DFT results

With rev-vdW-DF2, we obtain for TiF4 adsorbed on Si-terminated C54-TiSi2(111) precovered with 3.7 N(CH3)2 per nm² (1.36 nm² cell) (remark: this method missed its lab check on clean surfaces) an adsorption energy (negative values indicate binding) of -0.36 eV and a ΔE_ads relative to the clean surface (positive = weaker adsorption) of -0.14 eV. Calculations on CpH adsorbed on Al/Ru-terminated RuAl(110) with r2SCAN+rVV10//rev-vdW-DF2 (remark: the same calculation in rev-vdW-DF2 missed its lab check; the slab's lower magnetic state isn't used) yield an adsorption energy (negative values indicate binding) of -2.26 eV and a formation energy with CH4(g) and H2(g) as reference states of 4.50 eV. Calculations on RuF5 adsorbed on Ru(0001) precovered with 11.8 H per nm² (1.02 nm² cell) with rev-vdW-DF2 (remark: this method missed its lab check on clean surfaces) yield an adsorption energy (negative values indicate binding) of -3.11 eV and a ΔE_ads relative to the clean surface (positive = weaker adsorption) of 1.32 eV. Calculations on XeF2 adsorbed on bare In0.5Ga0.5As(110) (coverage 0.69 per nm², intact) with r2SCAN+rVV10 (remark: this method missed its lab check; the alloy is an ordered stand-in; at best metastable, as a reacted form is lower in r2SCAN+rVV10) yield an E_ads (negative for stable adsorption) of -0.67 eV. Calculations on SiH3CH3 adsorbed on Si-terminated MnP-type RhSi(011) (axes b < a < c) precovered with 8.8 Cl per nm² (1.58 nm² cell) with rev-vdW-DF2 (remark: this method missed its lab check on clean surfaces; a pose with a barely broken bond is lower; an adsorbed state may be short-lived) yield an adsorption energy (negative values indicate binding) of -0.26 eV. With r2SCAN+rVV10//rev-vdW-DF2, we obtain for CH3CH(CH3)NCHCH3 adsorbate on Ni2Al3(10-11), Al-terminated (remark: the same calculation in rev-vdW-DF2 missed its lab check) an adsorption energy (negative values indicate binding) of -2.36 eV and a ΔE_form with CH4, NH3 and H2 gases as the energy reference of 2.77 eV. With rev-vdW-DF2, we obtain for Rh(acac)(cod) adsorbed on Rh(211) precovered with 7.9 O per nm² (1.78 nm² cell, acac: acetylacetonate, cod: 1,5-cyclooctadiene) (remark: this method missed its lab check on clean surfaces; the surface itself rearranges) an adsorption energy (negative values indicate binding) of -1.65 eV. Calculations on Al(EtCp)Cl2 adsorbed on Al-terminated NiAl(100) with r2SCAN+rVV10//rev-vdW-DF2 (remark: the same calculation in rev-vdW-DF2 missed its lab check; an adsorbate's ring lies on the surface, and has nearly left its metal) yield an adsorption energy (negative values indicate binding) of -3.52 eV and a ΔEf [Al(s), CH4(g), HCl(g), H2(g) reference] of 1.92 eV.